At the hybrid DFT (HSE06) level, Cs2LaGaS4 (C2, no. 5) shows a heat of formation of -1.5 eV/atom. At the rev-vdW-DF2 level, Sc$_2$BBr$_2$ (R-3m, no. 166) shows a heat of formation of -1.1 eV/atom. According to DFT (r2SCAN), Li$_4$Cr$_2$O$_5$ (C2/m, no. 12) has a crystal density of 3.79 g/cm³, an energy relative to competing phases of 26 meV per atom and an E$_{coh}$ of 4.78 eV/atom. According to DFT (r2SCAN), Hf$_2$NiGa$_8$ (P4/mmm, no. 123) has a crystal density of 9.07 g/cm³, an energy relative to competing phases of 30 meV per atom, an E$_{coh}$ of 4.01 eV/atom and an electronic DOS g(E$_F$) of 0.28 per eV per atom. At the a learned potential, on slabs that it relaxed and DFT didn't level, MgInAlO$_4$ (C2/m, no. 12) shows a weighted surface energy ⟨γ⟩ from the Wulff construction (slabs optimised with an ML potential, not with DFT) of 1.03 J m-2, an area fraction of the dominant facet family in the Wulff shape (MLIP-relaxed slabs, no DFT relaxation) of 45 %, an equilibrium morphology flatness from MLFF-optimised slabs without DFT re-optimisation of 1.45, an equilibrium morphology elongation (slabs optimised with an ML potential, not with DFT) of 1.07 and an equilibrium morphology sphericity (slabs optimised by ML potential, not by DFT) of 0.82. According to r2SCAN+rVV10, Cs$_2$ZnS$_2$ (Ibam, no. 72) has an average volume per atom of 31 A^3/atom. According to DFT (r2SCAN), TmPdGe (Imm2, no. 44) has a crystal density of 10.30 g/cm³, an energy relative to competing phases of -54 meV per atom and an electronic DOS g(E$_F$) of 0.34 per eV per atom. At the r2SCAN+D4 level, ZrNF (zirconium nitride fluoride) (Pmmn, no. 59) shows a magnetic moment per atom of 0.0 Bohr magnetons per atom. According to DFT (r2SCAN), B2 TiZn (Pm-3m, no. 221) has a crystal density of 6.18 g/cm³, an energy relative to competing phases of 33 meV per atom, an E$_{coh}$ of 3.31 eV/atom and an electronic DOS g(E$_F$) of 0.23 per eV per atom. According to DFT (r2SCAN), the (100) surface of YCuPb (F-43m, no. 216) has an adsorption energy of intact CH$_4$ (r²SCAN) of -0.15 eV. According to PBE perturbation theory, Be zeolitic imidazolate framework (position 2: F, positions 4 and 5: Cl) has a refractive index of 1.501. At the DFT (PBE) level, LaThRu$_4$ (P-3m1, no. 164) shows an average volume per atom of 19 A^3/atom. At the VASP (HSE06) level, +0.7%-strained Si(111) with a mixed 2:1 H/Br termination shows an ionisation potential of 5.48 eV and a χ of 4.36 eV. As measured, Li2SnO3 (C2/c) has a density of 4.98 g/cm³ (β, single crystal, X-ray density, X-ray diffraction). At the DFT (r2SCAN) level, monoclinic lithium stannate (C2/c, no. 15) shows a crystal density of 5.03 g/cm³, an energy relative to competing phases of -45 meV per atom and an E$_{coh}$ of 4.55 eV/atom. According to DFT (r2SCAN), GdAlSi (P-6m2, no. 187) (face: (0 0 1)) has a mean surface energy of the equilibrium morphology of 1.16 J m-2, a flatness of the crystal's equilibrium form of 1.08, an elongation of the Wulff shape of 1, a Wulff shape sphericity Ψ of 0.94, a 5 nm particle formation energy of -0.459 eV/atom and a {0001} Wulff area fraction of 2 %. At the VASP (mBJ) level, 10 µm of 3C-SiC, doped to 5e15 cm⁻³ shows a reverse bias at breakdown of 929 V, an e⁻ drift velocity at breakdown of 1.32 10⁷ cm/s and a hole ionisation threshold energy of 3.68 eV.